Within B3LYP-D4/C-PCM, the second intermediate in the aqueous cleavage of the Si-O bond of SiF3-OZr(OH)3 (a cluster model of a silicate of Zr) by HF (3 further explicit waters, etchant at 1 mol/L, associative path; at this point: adduct) is found to have an interatomic distance r(Si-O) for the bond to the departing group of 1.690 angstrom.
Within B3LYP-D4/C-PCM, the first transition state in the aqueous cleavage of the Si-O bond of SiF-O at a corner of the cube Si8O12, whose other corners bear H (a cluster model of SiO2) by H3PO4 (3 further explicit waters, etchant at 1 mol/L, associative path; at this point: Si-O forms) is found to have an interatomic distance r(Si-O) for the bond to the departing group of 1.627 angstrom, a r(Si–O, forming) of 2.195 angstrom and a ∠(incoming group···central atom–leaving group) of 84 degrees.
the second transition state of water attack on the SiO₂ model cluster SiF₃-OSiH₃ in aqueous solution (Si–O cleavage pathway) (2 further explicit waters, in pure water, associative path; at this point: H transfer) was studied in B3LYP-D4/C-PCM, where its interatomic distance r(Si-O) for the bond to the departing group equals 1.641 angstrom and its imaginary frequency (absolute value) equals 76 cm⁻¹.
the third transition state in the aqueous cleavage of the Si-O bond of Si(NH2)(OH)2-OSiH3 (a cluster model of silicon oxynitride) by H3PO4 with H3O⁺ (3 further explicit waters, etchant at 1 mol/L, its parts already together, associative path; at this point: H transfer) was studied in B3LYP-D4/C-PCM, where its interatomic distance r(Si-O) for the bond to the departing group equals 1.706 angstrom and its imaginary frequency (absolute value) equals 270 cm⁻¹.
Within B3LYP-D4/C-PCM, the first intermediate in the aqueous cleavage of the Si-O bond of SiF3-OHf(OH)3 (a cluster model of a silicate of Hf) by H3PO4 (3 further explicit waters, etchant at 1 mol/L, associative path; at this point: adduct) is found to have an interatomic distance r(Si-O) for the bond to the departing group of 1.632 angstrom.
Within B3LYP-D4/C-PCM, the second intermediate in the aqueous cleavage of the Si-O bond of SiF3-OSiH3 (a cluster model of SiO2) by acid hydrolysis with H3O⁺ (4 further explicit waters, etchant at 1 mol/L, associative path; at this point: adduct) is found to have an interatomic distance r(Si-O) for the bond to the departing group of 1.836 angstrom.
the intermediate in the aqueous cleavage of the Si-O bond of SiH(CH3)2-OSiH3 (a cluster model of a silylated oxide or low-k film) by acid hydrolysis with H3O⁺ (3 further explicit waters, etchant at 1 mol/L, associative path; at this point: adduct) was studied in B3LYP-D4/C-PCM, where its interatomic distance r(Si-O) for the bond to the departing group equals 2.012 angstrom.